First-principles data

compound	symmetry	system	theory	remark	d(Ag–O) for the 5th nearest O atom [Å]	Ag–O stretching force constant for the 5th nearest O atom [eV/Å²]
GaInZnO4	R3m	substitutional silver impurity at the gallium site (AgGa), ordered host, defect in charge state 0	DFT (PBEsol)	its small supercell probably lowers the symmetry	2.12	4.7